Calculated properties

| formula | symmetry | case | method | remark | result |
|---|---|---|---|---|---|
| MgCd₃Te₄ | Amm2 | V_Mg | r²SCAN+rVV10 with HSE06 band edges | further charges may be stable | unpaired electron number in the q = +2 state 0.00; unpaired electron number in the q = -1 state 1; unpaired electron number in the q = -2 state 0.00 |
| Co3(BO3)2 | Pnnm | - | r²SCAN+U | - | magnetization M 0.27 μB/atom |
| BaNbRhAs₂(101) surface | I4̄m2 | outermost layer As, subsurface Nb | r²SCAN | - | work function Φ 4.11 eV |
| BaCuScS₃ | Cmcm | Ba_Cu | HSE | - | (1+/0) defect level above the top of the valence band 1.74 eV; donor ionization energy (1+/0) 0.03 eV |
| Mg6SiO8 | Fm-3m | (100) surface, ending in Mg2SiO4 over O, from the bulk band edges | HSE | - | electron affinity 0.14 eV |
| BaHfV₂O₈(101̄2) surface | P3̄m1 | outermost layer O, subsurface O, from the bulk band edges | r²SCAN | - | IP 7.69 eV |
| C₇H₉BrCuN(100) surface | C2/c | outermost layer 2 H, subsurface 2 H and 2 C, from the bulk band edges | r²SCAN+rVV10 | - | IP 4.13 eV |
| CaLaBiFeO₆ | Pc | - | r²SCAN | - | on-site magnetic moment m_Bi -0.07 Bohr magnetons; on-site magnetic moment m_Fe 3.74 Bohr magnetons |
| olivine-type Mg₂SiSe₄ | - | Si_Se, site 8d at 0.17 0.52 0.25, in the growth that favours it most | r²SCAN with HSE06 band edges | further charges may be stable | energy of formation for net charge -2 with the electron chemical potential at the VBM 7.71 eV |
| ScGa₇N₈(021) surface | Cm | outermost layer Ga₄N₄, subsurface ScGa₃N₄ and, on the other side, outermost layer ScGa₃N₄, subsurface Ga₄N₄ | r²SCAN | - | mean surface energy γ 1.70 J m-2; energy of filled surface states above the top of the valence band 0.26 eV; unoccupied surface-state position below the conduction band edge 0.22 eV; mean direction-averaged surface stress (tensile positive) -0.7 N/m |
| monoclinic hafnium oxide | P2₁/c | Al_Hf–In_Hf complex | r²SCAN | - | metastable (1-/2-) defect level above the top of the valence band 0.59 eV |
| MoCr₂MnAl₂(101) surface | P4mm | outermost layer CrMn, subsurface 2 Al | r²SCAN | - | work function Φ 3.64 eV |
| CuAu₃(111) surface | Pm3̄m | outermost layer CuAu₃, subsurface CuAu₃ | r²SCAN | - | surface energy γ 0.99 J m-2 |
| Ba₃Ga₁₀GeO₂₀(110) surface | C2/m | outermost layer O, subsurface BaGa₂O₂, from the bulk band edges | r²SCAN | - | IP 6.22 eV |
| Pt2ZrIn | Fm-3m | (110) surface, ending in Pt2ZrIn over Pt2ZrIn | r²SCAN | - | isotropic part of the surface stress tensor (positive for tension) 2.5 N/m |
| orthorhombic CaNbO₃(010) surface | - | outermost layer CaO, subsurface O and, on the other side, outermost layer O, subsurface Nb | r²SCAN | - | mean surface energy γ 1.34 J m-2; mean direction-averaged surface stress (tensile positive) 0.4 N/m |
| La₃CuGeSe₇ | P6₃ | Cu_La | r²SCAN+rVV10 with HSE06 band edges | - | (1-/2-) defect level above the top of the valence band 0.82 eV; (1-/2-) defect level below the bottom of the conduction band 1.33 eV |
| BN | F-43m | C on B's site next to a vacancy of N | HSE | C_B–v_N can rearrange into a lower defect | (2+/1+) defect level above the top of the valence band 2.55 eV; (2+/1+) defect level below the bottom of the conduction band 3.24 eV; (1+/0) defect level above the top of the valence band 3.76 eV; donor ionization energy (1+/0) 2.03 eV |
| AlAsO4 | I-4 | (112) surface, ending in half a plane of O over AlAs, from the bulk band edges | HSE | - | electron affinity 4.94 eV |
| ScIrGe(001) surface | Pnma | outermost layer Sc, subsurface Ge | r²SCAN | - | surface energy γ 1.99 J m-2 |
| Ag2GeTe2S | Cmc21 | self-trapped electron | r²SCAN+rVV10 | no self-trapped carrier was found | polaron binding energy 0.00 eV |
| corundum alumina | - | diffusion of interstitial F, q=-1 | CCSD(T) embedded in RPA+ | this method missed its lab check | E_mig for diffusion in three dimensions 2.47 eV |
| CoPdSe₄ | P2/m | - | r²SCAN+rVV10 | - | out-of-plane distance between a layer's outermost nuclei 2.80 Å; repeat distance per layer in the bulk 4.92 Å; shortest interlayer contact distance d_min 2.91 Å |
| Pb₀.₆₂₂Zn₀.₃₇₈Se | Fm3̄m | random solid solution | r²SCAN+rVV10 | The cell didn't keep the structure that is given, since its atoms moved up to 1.2 Å from their sites, so its values are those of a distorted form | average volume per atom 26.6 Å3/atom |